Calculated properties

BaCoBi2 (No. 63) | PET-OMat-S (machine-learned potential) | shear modulus (Hill average): 16.80 GPa | Young's modulus (Hill average): 44.78 GPa | Poisson's ratio (Hill average): 0.333 | longitudinal speed of sound in a polycrystal: 2.782 km/s | transverse speed of sound in a polycrystal: 1.392 km/s | elastic Debye temperature: 150.6 K
Zr2TiMo9 (No. 71) | SevenNet-l3i5 (machine-learned potential) | shear modulus (Hill average): 27.59 GPa | Young's modulus (Hill average): 79.18 GPa | Poisson's ratio (Hill average): 0.435 | longitudinal speed of sound in a polycrystal: 5.140 km/s | transverse speed of sound in a polycrystal: 1.742 km/s | elastic Debye temperature: 231.0 K
IBrCl2 (P-1) | PET-MAD-S 1.6+D3(BJ) (machine-learned potential) | shear modulus (Hill average): 4.60 GPa | Young's modulus (Hill average): 11.93 GPa | Poisson's ratio (Hill average): 0.296
Mg2CuAlS4 (No. 121), in the Mg2CuAlSe4 lattice | DFT-PBEsol | shear modulus (Hill average): 21.89 GPa | Young's modulus (Hill average): 53.47 GPa | elastic constant C11: 52.74 GPa | elastic constant C12: 20.13 GPa | elastic constant C13: 20.69 GPa
MgAu5Ag2 (No. 139) | PET-MAD-S 1.6 (machine-learned potential) | shear modulus (Hill average): 24.76 GPa | Young's modulus (Hill average): 68.83 GPa | elastic constant C11: 125.5 GPa | elastic constant C12: 92.05 GPa | elastic constant C13: 93.54 GPa | elastic constant C33: 127.9 GPa
ZrSeS4 (P2/m) | r2SCAN+D3(BJ) | shear modulus (Hill average): 24.32 GPa | Young's modulus (Hill average): 59.78 GPa | Poisson's ratio (Hill average): 0.229
Pt2PbGa2 (No. 194) | PET-MAD-S 1.6 (machine-learned potential) | shear modulus (Hill average): 34.96 GPa | Young's modulus (Hill average): 94.44 GPa | elastic constant C11: 136.0 GPa | elastic constant C12: 92.24 GPa | elastic constant C13: 81.79 GPa | elastic constant C33: 168.0 GPa
ordered Zn0.2Hg0.8S0.4Se0.6 (No. 119) | SevenNet-l3i5 (machine-learned potential) | shear modulus (Hill average): 14.33 GPa | Young's modulus (Hill average): 39.08 GPa | elastic constant C11: 68.71 GPa | elastic constant C12: 30.60 GPa | elastic constant C13: 42.76 GPa | elastic constant C33: 61.19 GPa
La3FeIn (No. 221) | PET-OMat-S (machine-learned potential) | shear modulus (Hill average): 9.99 GPa | Young's modulus (Hill average): 27.52 GPa | elastic constant C11: 47.39 GPa | elastic constant C12: 32.35 GPa | elastic constant C44: 12.08 GPa | Poisson's ratio (Hill average): 0.377
SrPtIn6 (No. 123) | MACE-MPA-0 (machine-learned potential) | shear modulus (Hill average): 17.79 GPa | Young's modulus (Hill average): 47.46 GPa | elastic constant C11: 72.73 GPa | elastic constant C12: 31.71 GPa | elastic constant C13: 37.86 GPa | elastic constant C33: 67.08 GPa
Pb2SnS3 (No. 71), starting from the Immm structure | DFT (LDA) | shear modulus (Hill average): 37.42 GPa | Young's modulus (Hill average): 94.20 GPa | Poisson's ratio (Hill average): 0.259 | longitudinal speed of sound in a polycrystal: 3.980 km/s | transverse speed of sound in a polycrystal: 2.271 km/s | elastic Debye temperature: 260.5 K
Cs4KCuO2Se (No. 123) | SevenNet-l3i5 (machine-learned potential) | shear modulus (Hill average): 7.56 GPa | Young's modulus (Hill average): 20.13 GPa | elastic constant C11: 33.18 GPa | elastic constant C12: 10.53 GPa | elastic constant C13: 12.04 GPa | elastic constant C33: 44.47 GPa
C2H9N4O4Bi (No. 9) | SevenNet-0+D3(BJ) (machine-learned potential) | shear modulus (Hill average): 7.02 GPa | Young's modulus (Hill average): 19.02 GPa | Poisson's ratio (Hill average): 0.355
Cs2KCrF6 (Fm-3m) | HSEsol | shear modulus (Hill average): 20.18 GPa | Young's modulus (Hill average): 51.94 GPa | elastic constant C11: 78.64 GPa | elastic constant C12: 21.57 GPa | elastic constant C44: 15.96 GPa | largest spin moment on one atom: 2.563 μB
TaCo3B2 (P6/mmm) | PET-OMat-S (machine-learned potential) | shear modulus (Hill average): 161.7 GPa | Young's modulus (Hill average): 405.6 GPa | elastic constant C11: 452.4 GPa | elastic constant C12: 135.2 GPa | elastic constant C13: 210.9 GPa | elastic constant C33: 463.3 GPa
Cs2LiRhF6 (No. 164) | SevenNet-l3i5 (machine-learned potential) | shear modulus (Hill average): 5.13 GPa | Young's modulus (Hill average): 14.20 GPa | elastic constant C11: 35.36 GPa | elastic constant C12: 15.23 GPa | elastic constant C13: 6.42 GPa | elastic constant C33: 56.88 GPa